CH2FCH2F(g) + e⁻ → CH2F⁻(g) + CH2F(g), parent molecule: 1,2-difluoroethane by ωB97M-V//ωB97X-D3(BJ) (remark: not checked against measurements) => thermodynamic threshold (T = 0 K) 3.71 eV
elementary step SiClF3* → SiF3* + Cl* on the Ru/Si-terminated (110) surface of RuSi in the CsCl structure type by rev-vdW-DF2 (remark: this method missed its lab check) => barrier height from the adsorbed reactant to the transition state 0.59 eV, apparent activation barrier, referenced to the gas-phase reactant 0.32 eV
interstitial hydrogen near the interfaces of a Hf0.5Zr0.5O2/SiO2 bilayer dielectric on Si(001), 1.0 Å into the Si from interface 1, the upper (001) face of Si against SiO2, bonded to 2 Si at charge +1, bonded to 1 Si at charge -1 by DFT-HSE06 (remark: one site in one model; a metastable level; a lower state of another sort isn't counted; this method missed its lab check) => vertical transition level relative to the Si valence band maximum, q = 0 → +1 0.85 eV, structural relaxation energy after vertical charging, q = 0 to q = +1 0.24 eV, total mass-weighted displacement, +1/0 1.5 amu^½ Å
the reactant complex of the gas-phase reaction Hf(CH3O)3Cp + Si(NH2)4 → Hf(CH3O)3(NH2) + Si(NH2)3(cyclo[CHCHCHCHCH]), singlet; second reactant: a molecular model of an amino group; surface modeled: silicon nitride by ωB97X-D3(BJ) => S − S(separated reactants) at 298 K and 1 bar -213.2 J/(mol K), r_Hf–N (extra reactant–reactant bond) 2.44 angstrom, Hf-N Mayer bond order (extra bond between the reactants) 0.34, sum of Hirshfeld atomic charges Σq over the fragment from reactant 1 -0.34 e